First-principles data

Within r2SCAN+rVV10, TlV<sub>3</sub>O<sub>6</sub>(SeO<sub>3</sub>)<sub>2</sub> (space group P6<sub>3</sub>) (600 K) is found to have a median MFP of heat-carrying phonons of 1.4 nm, a median speed of heat-carrying phonons of 1.6 km s⁻¹ and a τ<sub>median</sub> of heat-conducting phonons of 0.84 ps.
Within DFT-r2SCAN, RhPSe (space group P2<sub>1</sub>3) (300 K) is found to have a median MFP of heat-carrying phonons of 150 nm, a median speed of heat-carrying phonons of 3.4 km s⁻¹ and a τ<sub>median</sub> of heat-conducting phonons of 38 ps.
Within DFT-r2SCAN, gray tin (Sn) (600 K) is found to have a median MFP of heat-carrying phonons of 210 nm, a median speed of heat-carrying phonons of 1.9 km s⁻¹ and a τ<sub>median</sub> of heat-conducting phonons of 110 ps.
LaFe<sub>2</sub>SnO<sub>6</sub> (space group P1) (300 K) was studied in r2SCAN+U, where its median MFP of heat-carrying phonons equals 58 nm, its median speed of heat-carrying phonons equals 2.9 km s⁻¹ and its τ<sub>median</sub> of heat-conducting phonons equals 16 ps.
SrMg<sub>2</sub>Ga<sub>2</sub>N<sub>4</sub> (space group Cm) (600 K) was studied in DFT-r2SCAN, where its median MFP of heat-carrying phonons equals 17 nm, its median speed of heat-carrying phonons equals 3.3 km s⁻¹ and its τ<sub>median</sub> of heat-conducting phonons equals 5.0 ps.
Within DFT-r2SCAN, Ag<sub>2</sub>ZnIn<sub>2</sub>S<sub>5</sub> (space group Cm) (300 K) is found to have a median MFP of heat-carrying phonons of 14 nm, a median speed of heat-carrying phonons of 1.6 km s⁻¹ and a τ<sub>median</sub> of heat-conducting phonons of 8.9 ps.
Pt<sub>2</sub>Al (space group Pnma) (600 K) was studied in DFT-r2SCAN, where its median MFP of heat-carrying phonons equals 6.1 nm, its median speed of heat-carrying phonons equals 1.8 km s⁻¹ and its τ<sub>median</sub> of heat-conducting phonons equals 3.0 ps.
Within r2SCAN+rVV10, gamma-PdCl<sub>2</sub> (600 K) is found to have a median MFP of heat-carrying phonons of 8.1 nm, a median speed of heat-carrying phonons of 1.9 km s⁻¹ and a τ<sub>median</sub> of heat-conducting phonons of 3.3 ps.